Simulation summary

Calculations on ordered Si$_{0.5}$Ge$_{0.5}$ [P-6m2] with PET-OMat-S (machine-learned potential) yield a volume per atom of 22 Å^3/atom.

Calculations on Sr2Fe2OSe2F2 [I4/mmm] (at 12 GPa) with r²SCAN yield a volume per atom of 15 Å^3/atom.

With HSE, we obtain for Sc$_{3}$S$_{4}$ [I4/mmm] (-0.8% biaxial strain in the (100) plane) a volume per atom of 19 Å^3/atom.

Calculations on CdZn$_{2}$SeTe$_{2}$ [P2] with GGA-PBEsol yield a volume per atom of 25 Å^3/atom.

Calculations on TaNbVN$_{3}$ [Cm] with PET-OMAD-S (machine-learned potential) yield a volume per atom of 10 Å^3/atom.

Calculations on SrCa2O3 [P-3m1] (at 4 GPa) with PET-OMat-S (machine-learned potential) yield a volume per atom of 15 Å^3/atom.

Calculations on SrMg$_{7}$O$_{8}$ [P3m1] with MACE-MPA-0+D3(BJ) (machine-learned potential) yield a volume per atom of 13 Å^3/atom.

With GGA-PBEsol, we obtain for Fe$_{2}$Ni$_{3}$Pd [P4/mmm] a volume per atom of 11 Å^3/atom.